Q: What does LDA give for a 2D form of 4H-CdI₂ (1-layer slab)?
A: The cleavage energy is 0.12 J/m2.